Calculated properties

r²SCAN+rVV10 predicts that Ni(001) on Si-ended La2SiO5(010) (X1 oxyorthosilicate structure) (remark: this method failed a lab check: a work of adhesion's change between two substrates) has a work of separation (WoS) of 1.21 J m-2, a work of adhesion (capped at twice the metal surface energy) of 1.21 J m-2 and a Young–Dupré contact angle of 126 degrees.
r²SCAN with HSE06 band edges predicts that the TiH2–AlN(000-1) interface (remark: this method failed its lab check) has an electron injection barrier of 0.49 eV and a hole injection barrier of 5.12 eV.